Computed values

Crystal & Space group & Functional & Mean distance from In to its 8 nearest neighbours [Å] \\
\hline
ScPd4ZnInGa & Immm & r2SCAN meta-GGA & 2.777 \\